Computed values

Sr2AuBiO6 in C2/m
functional: PBEsol
B_0: 101 GPa

Cs3Nb2S11 in C2/c
functional: PBEsol
B_0: 11 GPa

LaFeIrSi2 in I-4m2
functional: MACE-MPA-0 (machine-learned potential)
B_0: 133 GPa

GdZnSi in P-6m2
functional: PBEsol
B_0: 90 GPa

TaAg8 in I4/mmm
functional: SevenNet-0 (machine-learned potential)
B_0: 99 GPa

ScCu2GeP in I4mm
functional: PET-OMat-S (machine-learned potential)
B_0: 109 GPa

RbTlSc2Se4 in P-6m2, on the lattice of RbTlSc2S4
functional: SevenNet-0 (machine-learned potential)
B_0: 72 GPa

Nb3TaMo4 in P4/mmm
functional: r2SCAN
B_0: 228 GPa